{"formula": "Na4Cr3O6", "sg": "R-3m", "xc": "r2SCAN", "total magnetic moment per atom [μB/atom]": 0.00}
{"formula": "EuAu₄Ge₂", "sg": "Cmmm, no. 65", "xc": "r2SCAN", "total magnetic moment per atom [μB/atom]": 0.00}
{"formula": "Na3BO3", "sg": "Imm2", "xc": "r2SCAN", "total magnetic moment per atom [μB/atom]": 0.00}
{"formula": "ZrGeTe", "sg": "P4/nmm, no. 129", "xc": "r²SCAN+rVV10", "total magnetic moment per atom [μB/atom]": 0.00}